Simulation summary

Formula  Symmetry  Method  Result
Si(NH$_{3}$)$_{2}$F$_{4}$  P2$_{1}$/c  r2SCAN+rVV10  formation energy -1.67 eV per atom
ZnH$_{2}$SBr$_{2}$  Cmc2$_{1}$  r2SCAN+rVV10  hole mass (along c) 0.67 m_e; hole mass (along b) 8.6 m_e; hole mass (along a) 11 m_e